Calculated properties

[MACE-MPA-0 (machine-learned potential)] orthorhombic SrAl2TiO6 (Imm2), under biaxial strain of -3% in the (010) plane, other dimensions fixed: strain energy E_s = 26.09 meV/atom, mean biaxial stress (tension positive) = -14.47 GPa
[MACE-MPA-0 (machine-learned potential)] B2 RuAl (Pm-3m), -1.2% biaxial strain in the (001) plane: strain energy E_s = 5.030 meV/atom, mean biaxial stress (tension positive) = -4.963 GPa
[r²SCAN] tetragonal SnGeC14 (P-4m2), (001)-plane biaxial strain: +0.5%: strain energy E_s = 0.760 meV/atom, mean biaxial stress (tension positive) = 3.347 GPa
[MACE-MPA-0 (machine-learned potential)] cubic titanium dioxide (Fd-3m), (001)-plane biaxial strain: +1.2%: strain energy E_s = 1.057 meV/atom, mean biaxial stress (tension positive) = 0.586 GPa
[PET-OMat-S (machine-learned potential)] GeBi2Te4, sheet, ε_biax = +1% in plane: strain energy E_s = 1.268 meV/atom, average in-plane stress (tensile positive) = 0.831 N/m
[MACE-MPA-0 (machine-learned potential)] rhombohedral CdZnSn2O6 (R3), uniaxial [0001] strain of +0.75%: strain energy E_s = 0.289 meV/atom, uniaxial stress (tension positive) = 0.972 GPa
[Stillinger-Weber (force field)] 6H-zinc sulfide, (0001)-plane biaxial strain: -0.8%: strain energy E_s = 0.890 meV/atom, mean biaxial stress (tension positive) = -0.942 GPa
[PET-OMat-S (machine-learned potential)] Fe3Co2 (Fmmm), +2.25% biaxial strain in the (001) plane: strain energy E_s = 10.25 meV/atom, mean biaxial stress (tension positive) = 6.186 GPa
[r²SCAN] monoclinic Ti4PtNi3Si4 (Pm), (001)-plane biaxial strain: -2.4%: strain energy E_s = 18.14 meV/atom, mean biaxial stress (tension positive) = -9.313 GPa
[PET-OMAD-S (machine-learned potential)] monoclinic Sn2Pt2S7Se (Cm), uniaxial [010] strain of -3%: strain energy E_s = 4.407 meV/atom, uniaxial stress (tension positive) = -2.195 GPa
[r²SCAN] hexagonal PtSn, uniaxial [11-20] strain of -1% (remark: doubtful: it includes the strain energy of another functional's geometry): strain energy E_s = -0.221 meV/atom
[EAM (force field)] orthorhombic TiWAl2 (Pmmm), +2.25% shear deformation between [001] and [010]: strain energy E_s = 0.938 meV/atom, shear stress = 0.769 GPa
[non-SCC DFTB (tight binding)] SiO2 (C2/c), -4.5% uniaxial strain along [010], other dimensions held: strain energy E_s = 6.782 meV/atom, uniaxial stress (tension positive) = -3.411 GPa
[SevenNet-0 (machine-learned potential)] monoclinic HfZr2N3 (P2/m), (001)-plane biaxial strain: +0.75%: strain energy E_s = 1.377 meV/atom, mean biaxial stress (tension positive) = 2.425 GPa
[GGA-PBEsol] orthorhombic Si2CN4 (Aea2), (001)-plane biaxial strain: +2.4%: strain energy E_s = 19.43 meV/atom, mean biaxial stress (tension positive) = 9.607 GPa
[PET-OMat-S (machine-learned potential)] tetragonal FeCoO2 (P4/mmm), under biaxial strain of +1.5% in the (001) plane, other dimensions fixed (remark: not the ground state): strain energy E_s = 4.086 meV/atom, mean biaxial stress (tension positive) = 4.097 GPa
[GGA-PBEsol] β-hafnium molybdate (C2/c), (001)-plane biaxial strain: -2%: strain energy E_s = 7.549 meV/atom, mean biaxial stress (tension positive) = -4.617 GPa
[DFT-LDA] monoclinic SbBiN2O (Cc), +1.8% shear deformation between [010] and [001]: strain energy E_s = 0.444 meV/atom, shear stress = 0.502 GPa
[rev-vdW-DF2] γ-germanium telluride (Pnma), (001)-plane biaxial strain: +1%: strain energy E_s = 1.387 meV/atom, mean biaxial stress (tension positive) = 0.833 GPa
[GGA-PBE] AsSbSTe2, sheet, ε_biax = -2% in plane: strain energy E_s = 6.910 meV/atom, average in-plane stress (tensile positive) = -2.022 N/m
[PET-OMAD-S (machine-learned potential)] monoclinic Ge3Si8C (Cm), uniaxial [100] strain of -1.5%: strain energy E_s = 1.172 meV/atom, uniaxial stress (tension positive) = -1.296 GPa
[rev-vdW-DF2] rhombohedral In3GaSe2S2 (R3m), (0001)-plane biaxial strain: +0.8%: strain energy E_s = 0.792 meV/atom, mean biaxial stress (tension positive) = 0.639 GPa
[PET-OMat-S (machine-learned potential)] orthorhombic Fe2CoPdNi4 (Pmmm), uniaxial [010] strain of -2.25%: strain energy E_s = 2.795 meV/atom, uniaxial stress (tension positive) = -3.350 GPa
[SevenNet-l3i5 (machine-learned potential)] orthorhombic TiPtSi2 (Pmn21), (001)-plane biaxial strain: +1.5%: strain energy E_s = 2.995 meV/atom, mean biaxial stress (tension positive) = 2.038 GPa